Calculated properties

Calculations on CsK2Ag3C6 in C2/m with DFT-r2SCAN yield a volume of 26 Å³/atom.

Calculations on LiSc₂Mg₂ in I4/mmm with LAK yield a calculated band gap of 0.0 eV.

Calculations on Mg3Cd2ZnO6 in P3m1 with DFT-PBEsol yield a volume of 13 Å³/atom.

Calculations on Sr₂TeI₂ in P-3m1 with r2SCAN+D3(BJ) yield an onset of strong absorption (10 per μm) of 3.710 eV, a reflectance at 589 nm of 13.68 %, a refractive index at 589 nm of 2.174, an extinction coefficient at 589 nm of 0.000, a refractive index at 193 nm of 2.280 and an extinction coefficient at 193 nm of 1.664.

Calculations on 1T-HfTe₂ (+1.5% shear deformation between [1-100] and [11-20]) with HSE06+D3(BJ) (remark: doubtful: the k-mesh, or the interpolation on it, may be too coarse) yield a density of states within about 0.2 eV of the Fermi level of 0.091 states/eV per atom.

With r2SCAN+SOC, we obtain for FeSc₂BaO₆ in R-3 a largest spin moment on one atom of 1.850 μB and a largest orbital moment on one atom, in size of 0.005 μB.

With DFT-r2SCAN, we obtain for SnAg₄La₅ in P4/mmm a density of states within about 0.2 eV of the Fermi level of 0.896 states/eV per atom.

With r2SCAN+SOC, we obtain for Ta₂Ge in I4/mmm (constrained to the Ta₂Sn lattice) a density of states within about 0.2 eV of the Fermi level of 0.411 states/eV per atom and a mean Fermi velocity of 5.335 10⁵ m/s.

Calculations on SnPb₃Se₄ in R-3m with PET-OMAD-S (machine-learned potential) yield a formation energy of -0.5 eV/atom.

Calculations on Ni₅AuPt₄ in P4/mmm with DFT-r2SCAN yield a density of states within about 0.2 eV of the Fermi level of 1.041 states/eV per atom, a spin polarisation near the Fermi level of -65.41 % and a largest spin moment on one atom of 0.963 μB.

Calculations on Co₂Pt₃Fe₂ in C2/m with DFT-HSE06 (remark: doubtful: the cell isn't fully relaxed) yield a formation energy of -0.4 eV/atom.

Calculations on CdNi₇ in Fm-3m with MACE-MPA-0 (machine-learned potential) yield a volume of 12 Å³/atom.

Calculations on Hf2Ir3Ni3 in Pmmm (+1.5% biaxial strain in the (010) plane, other dimensions held) with MACE-MPA-0 (machine-learned potential) yield an energy relative to the unstrained cell of 9.636 meV/atom and a mean in-plane stress, positive in tension of 6.845 GPa.

With DFT-HSE06, we obtain for Bi₂MnBa₃O₉ in P-3m1 a density of states within about 0.4 eV of the Fermi level of 0.074 states/eV per atom, a spin polarisation near the Fermi level of 9.65 % and a largest spin moment on one atom of 3.144 μB.

Calculations on Cu₄Ni₅Co in P4/mmm (uniaxial strain ∥ [100]: -2.4%, transverse dimensions constant) with CHGNet 0.3.0 (machine-learned potential) yield an energy relative to the unstrained cell of 5.929 meV/atom and a uniaxial stress, positive in tension of -7.231 GPa.

With DFT-PBEsol, we obtain for Rh2Mg3 in P-3m1 a volume of 18 Å³/atom.